Experiment gives K2Si2O5 (orthorhombic) a density of 2.46 g/cm³. According to r2SCAN meta-GGA, K₂Si₂O₅ in #72 has a density of 2.40 g/cm3, a decomposition energy (negative if stable) of 39 meV per atom and a cohesion energy of 5.50 eV per atom.
According to r2SCAN meta-GGA, BaIrAl₄Si₂ in #123 has a shear modulus of 57 GPa and an elastic modulus of 143 GPa.
According to r2SCAN meta-GGA, Nb₆O in #12 has a shear modulus of 64 GPa and an elastic modulus of 174 GPa.
At the r2SCAN meta-GGA level, the (10-10) surface of Nb14CrB30 in P6/mmm shows a specific surface energy of 2.70 J m-2.